First-principles data

| Formula | Space group | System | Functional | Result |
|---|---|---|---|---|
| MgLaSn | I4/mmm | (100) surface, 4.5 Å film | r2SCAN+SOC | valence band maximum below the vacuum level 3.09 eV |
| In4GaP4Sb | Imm2, #44 | (010)-oriented surface, 4.2 Å film | PET-OMat-S+D3(BJ) (machine-learned potential) | surface energy σ 0.62 J/m2 |